1. In₆P₅As (Cm, no. 8), -1% uniaxial strain along [001]: DFT-PBEsol longest center-to-vertex distance in the As coordination polyhedron 2.611 Å, average lateral strain 0.286 %